DFT results

Crystal & Case & Method & Remark & Result \\
\hline
amorphous Si$_3$N$_4$ with surface densities of 4.3 NH$_2$ and 4.3 NH per nm² & reaction [C5H7O2]* + MoO2Cl2 → Cl* + [C5H7O2]MoO2Cl at a full inhibitor layer of acetylacetone (enol) (bound by Hacac + NH2* → C5H7O2* + NH3; 3.4 per nm²), 1.16 nm² slab cell, gas phase at 10 Pa & transition-state theory on optB88-vdW//r2SCAN+rVV10 & not checked against measurements; a higher saddle may lie on the way; its edge-sharing tetrahedra may be unusually reactive; one patch of a glass that a learned potential made; the slab has a lower form; with estimated vibrations & Arrhenius activation energy of the surface reaction starting from the adsorbed state at 400 °C 3.40 eV; log10 of the rate constant from the adsorbed state in s⁻¹ at 400 °C -12.2; log10 of the backward rate constant (s⁻¹) at 400 °C -4.8; log10 of the reaction probability at 400 °C -23.1 \\
amorphous InGaZnO$_4$ cooled from the melt at 270 K/ps & In atom (with a share of the trapped electrons; neighbours O at 2.05, 2.13, 2.26 and 2.32 Å; nearest metal In at 2.76 Å; 2.5 Å from the defect) at interstitial H (charge -1; as a hydroxyl; nearest metals In at 2.5 Å, In at 2.5 Å, In at 2.8 Å, Zn at 2.8 Å and In at 3.0 Å) & r2SCAN meta-GGA & a learned potential made the glass; metals trap two of the electrons, and in HSE06 such forms are almost never as stable as charge +1 & defect-induced increase in the s-electron population of the atom's sphere 0.09 \\
indium zinc oxide (amorphous, 5 In per 1 Zn) & In atom (bonded to 5 O at 2.09 to 2.19 Å), undefected host, quenched structure no. 2 & r2SCAN with semicore states & such values missed their lab check, which had only other elements; a learned potential made the glass & indium-115 quadrupolar coupling C_Q 264 MHz \\
B interstitial within a freestanding 2H-MoS$_2$ monolayer & - & rev-vdW-DF2 & the same atoms are lower as another defect; not checked against measurements & formation enthalpy of the neutral defect relative to α-B 3.59 eV \\